First-principles data

formula, space group, theory, density of states within about 0.2 eV of the Fermi level [states/eV per atom], mean Fermi velocity [10⁵ m/s], spin polarisation near the Fermi level [%], largest spin moment on one atom [μB]
CoFe3, R-3m, LAK, 0.302, 6.518, -28.31, 2.728